Calculated properties

ZnHfN2 (space group I-42d) was studied in PBEsol, where its calculated band gap equals 2.08 eV.
A neutral Ti vacancy in a sheet of ZrTi2Se6 (27-atom host supercell) was studied in vdW-DF2 (remark: doubtful), where its electron affinity equals 5.42 eV.
A neutral S self-interstitial in Sr2B2S5 (space group P1) (36-atom host supercell) was studied in r²SCAN, where its largest shift of a host atom equals 0.705 Å.
Ga2Al4N3As3 (space group P3m1) was studied in TASK, where its density of states within about 0.4 eV of the Fermi level equals 0.037 states/eV per atom.